Calculated properties

Ca2Cu2Ga(010) [C2/c, #15], film 8.3 angstroms in thickness
functional: HSE06
density of states within about 0.2 eV of the Fermi level: 0.469 states/eV per atom

Pt3Sn(0001) [P6_3/mmc, #194], film 9.2 angstroms in thickness
functional: HSE12s
density of states within about 0.2 eV of the Fermi level: 0.384 states/eV per atom

RuPtNiAl3(110) [P4mm, #99], film 4.3 angstroms in thickness
functional: HISS
density of states within about 0.2 eV of the Fermi level: 0.476 states/eV per atom

Ti3MoPt(110) [Cmcm, #63], film 8.5 angstroms in thickness
functional: TM
density of states within about 0.2 eV of the Fermi level: 0.945 states/eV per atom

TaCoNiAl(110) [F-43m, #216], film 8.3 angstroms in thickness
functional: PBEsol
density of states within about 0.2 eV of the Fermi level: 0.822 states/eV per atom

ScCoC2(100) [P4/nmm, #129], film 15.0 angstroms in thickness
functional: MS-B86bl
density of states within about 0.2 eV of the Fermi level: 0.231 states/eV per atom

MgNi2In4 [R-3m, #166]
functional: r²SCAN
density of states within about 0.2 eV of the Fermi level: 0.452 states/eV per atom

NbNiSi [P4/nmm, #129]
functional: PBEsol
density of states within about 0.2 eV of the Fermi level: 0.798 states/eV per atom
shear modulus (Hill average): 112.0 GPa
Young's modulus (Hill average): 287.0 GPa
elastic constant C11: 320.6 GPa
elastic constant C12: 168.8 GPa
elastic constant C13: 153.6 GPa

Mg3RhCu2 [P4/mmm, #123]
functional: r²SCAN+SOC
density of states within about 0.2 eV of the Fermi level: 0.318 states/eV per atom

TaNb2Mo3(010) [Amm2, #38], film 9.6 angstroms in thickness
functional: MS-B86bl
density of states within about 0.2 eV of the Fermi level: 1.020 states/eV per atom

Y4TaN5(110) [I4, #79], film 21.1 angstroms in thickness
functional: r²SCAN
density of states within about 0.2 eV of the Fermi level: 0.321 states/eV per atom

SrPd2P4 [I4/mmm], (100) surface, 6.9 Å film
functional: HSE06
density of states within about 0.2 eV of the Fermi level: 0.097 states/eV per atom

CrP2, thin (100)-oriented layer, ~7 Å thick, outermost Cr replaced by Mo
functional: BEEF-vdW
density of states within about 0.2 eV of the Fermi level: 0.535 states/eV per atom

Ag4Al [I4/m, #87]
functional: r²SCAN
density of states within about 0.2 eV of the Fermi level: 0.271 states/eV per atom

BaGa [P6_3/mmc, #194]
functional: PBEsol
density of states within about 0.2 eV of the Fermi level: 1.003 states/eV per atom

Hf2NbGa(110) [P4/mmm, #123], film 12.1 angstroms in thickness
functional: r²SCAN
density of states within about 0.2 eV of the Fermi level: 1.023 states/eV per atom

La5Ag4Al [P4/mmm], (101) surface, 11.0 Å film
functional: LDA
density of states within about 0.2 eV of the Fermi level: 1.087 states/eV per atom

Ca2Au6Sb, thin (10-10)-oriented layer, ca. 11 Å thick, in the ordered crystal's own setting, outermost Au sites occupied by Cu
functional: r²SCAN
density of states within about 0.2 eV of the Fermi level: 0.342 states/eV per atom

Au5Cu4Ga2 [C2/m], (001) surface, 9.6 Å film
functional: HSE06
density of states within about 0.2 eV of the Fermi level: 0.278 states/eV per atom

Cu4GaTe5(11-20) [R3m, #160], film 4.2 angstroms in thickness
functional: MVS
remark: doubtful
density of states within about 0.2 eV of the Fermi level: 0.528 states/eV per atom

InAl8(100) [I4/mmm, #139], film 4.4 angstroms in thickness
functional: PBEsol
density of states within about 0.2 eV of the Fermi level: 0.564 states/eV per atom

FeCo3Ga2(110) [P4/mmm, #123], film 8.0 angstroms in thickness
functional: HSE12s
remark: doubtful: the cells may be in different spin or electronic states, so their differences needn't come from the stated change
density of states within about 0.2 eV of the Fermi level: 0.231 states/eV per atom
spin polarisation near the Fermi level: -11.59 %

NbO [Pm-3m]
functional: optB88-vdW
density of states within about 0.2 eV of the Fermi level: 0.384 states/eV per atom

ScCuIn(11-20) [P6_3/mmc, #194], film 6.7 angstroms in thickness
functional: HISS
remark: doubtful
density of states within about 0.2 eV of the Fermi level: 0.578 states/eV per atom

MnAu3 [I4/mmm], (100) surface, 6.0 Å film
functional: HSE06
density of states within about 0.2 eV of the Fermi level: 0.332 states/eV per atom
largest spin moment on one atom: 4.635 μB

Mn3Al2B2(100) [Cmmm, #65], film 7.1 angstroms in thickness
functional: mTASK
density of states within about 0.2 eV of the Fermi level: 0.340 states/eV per atom
spin polarisation near the Fermi level: 13.94 %
largest spin moment on one atom: 4.242 μB

Ba3Ga2Ge2(010) [Immm, #71], film 5.0 angstroms in thickness
functional: PBEsol
density of states within about 0.2 eV of the Fermi level: 0.990 states/eV per atom

TaWMo3 [Cm, #8]
functional: r²SCAN
density of states within about 0.2 eV of the Fermi level: 0.446 states/eV per atom

Zr3Se4(110) [C2/m, #12], film 10.4 angstroms in thickness
functional: r²SCAN
density of states within about 0.2 eV of the Fermi level: 0.485 states/eV per atom

Ba3MnSb2O6 [P-3m1], (10-10) surface, 5.0 Å film
functional: PBEsol
density of states within about 0.2 eV of the Fermi level: 0.477 states/eV per atom
spin polarisation near the Fermi level: 56.61 %
largest spin moment on one atom: 2.985 μB

Pt2NiAg(11-20) [R-3m, #166], film 8.2 angstroms in thickness
functional: PBEsol
density of states within about 0.2 eV of the Fermi level: 1.370 states/eV per atom
spin polarisation near the Fermi level: -51.66 %
largest spin moment on one atom: 0.918 μB

Sr2CaAg6 [P6/mmm, #191]
functional: r²SCAN
density of states within about 0.2 eV of the Fermi level: 0.347 states/eV per atom